DFT results

Formula & Symmetry & Method & R at 589 nm [%] & 589 nm refractive index & k at 589 nm & 193 nm refractive index & k at 193 nm \\
\hline
V4GaSi & P4/mmm & r2SCAN meta-GGA & 53.94 & 3.965 & 3.127 & 1.753 & 2.061 \\